DFT results

compound, symmetry, functional, remark, mixing energy relative to KGaS2 and CsGaS2 in the I4/mcm structure [meV/atom]
ordered Cs0.5K0.5GaS2, I422, optB88-vdW, doubtful: it includes the strain energy of another functional's geometry, 11.48